Computed values

Compound; Symmetry; System; Theory; Result
KZrTe2 (potassium zirconium telluride); -; thin film exposing the (11-20) face, thickness: approx. 8 Å, indexing: ordered cell, substitution: Rb for outermost K; PBEsol; "average distance from each atom to its closest neighbor 2.967 Å; out-of-plane distance between the outermost atoms 7.294 Å; distance from a substituted site to the nearest host atom in the film 3.637 Å"
trigonal ordered Ga0.25Al0.75As0.25Sb0.75 (11-20) surface; P3m1; 6.4 Å thick film; MACE-MPA-0 (machine-learned potential); surface energy 0.41 J/m2